clean RuAl(110) surface, surface Al atom (bonded to 6 Ru and 2 Al, and to O of the adsorbate; 0.1 Å above the adsorbate-free surface's top heavy atom) beside intact adsorbed AlMe2(OiPr), θ = 1.00 nm⁻² by r2SCAN ΔSCF on r2SCAN+rVV10 geometries (remark: its lab check passed, but had no case like this; at best metastable, as a reacted form is lower) → XPS chemical shift of Al 2p3/2 from the substrate component 0.69 eV, Al 2p3/2 BE shift from the substrate line (initial-state part only) 0.72 eV, Al 2p3/2 final-state shift vs. the substrate line -0.03 eV
pristine (0001) facet of α-phase Al2O3, surface Al atom (bonded to 5 O; 1.5 Å below the adsorbate-free surface's top heavy atom) beside reacted SiHMe3 (split into C2H7Si (on Al and O) and CH3 (on Al)), θ = 0.73 nm⁻² by HSE06 ΔSCF on r2SCAN+rVV10 geometries (remark: its lab check passed, but had no case like this; other products may be lower) → XPS chemical shift of Al 2p3/2 from the substrate component 0.29 eV
AlN(0001), with OH on three in four of the top Al atoms and H2O on the rest, surface Al atom (bonded to O and 3 N; 1.8 Å below the surface's top heavy atom; one of 12 alike) by HSE06 ΔSCF on r2SCAN+rVV10 geometries (remark: its lab check passed, but had no case like this; the slab has an unscreened polarization field; the surface is metastable, as it has a lower form; the slab's own field lowers the top's lines by roughly 0.55 eV against the substrate's) → XPS chemical shift of Al 2p3/2 from the substrate component -0.21 eV
clean NiAl(110) surface, surface Al atom (bonded to 6 Ni and 4 Al, and to Ga of the adsorbate; level with the adsorbate-free surface's top heavy atom) beside reacted GaEt3 (split into C4H10Ga (on Al and Ni) and C2H5 (on Al and Ni)), θ = 1.08 nm⁻² by PBEsol ΔSCF on r2SCAN+rVV10 geometries (remark: its lab check passed, but had no case like this; other products may be lower) → XPS chemical shift of Al 2p3/2 from the substrate component 0.10 eV
OH-terminated α-cristobalite SiO2(101) bearing 4.9 single Si–OH groups per square nanometer, Al atom (bonded to 3 H and N, and to O of the surface) of intact adsorbed AlH3(NEtMe2), θ = 0.61 nm⁻² by PBEsol ΔSCF on r2SCAN+rVV10 geometries (remark: not checked against measurements) → core-level Al 2p3/2 binding-energy shift (relative to Al bonded to 3 H and N in gaseous AlH3(NEtMe2)) 0.07 eV
gaseous tris(acetylacetonato)aluminium (Al(acac)3), Al atom (bonded to 6 O), free molecule by PBEsol ΔSCF on r2SCAN+rVV10 geometries (remark: its lab check passed, but lacked some of these elements) → Al 2p3/2 CLS relative to Al coordinated to 3 Cl in an isolated AlCl3 molecule -3.45 eV